Calculations on the reaction Mo(CO)6 → MoC6O6* (in which the surface's Si-O bond parts) on dried a-SiO2 with strained, exposed Si sites and 1.4 free OH/nm² (10 Pa gas pressure, 1.45 nm² cell) with transition-state theory on r2SCAN+rVV10 (remark: this method missed its lab check on sticking probabilities; one patch of a glass that a learned potential made; the slab has a lower form; with estimated vibrations) yield a log10 of the prefactor of the reaction from the adsorbed state in s⁻¹ (250 °C) of 13.4 and a log10 of the rate constant of the reaction from the adsorbed state in s⁻¹ (250 °C) of 0.0.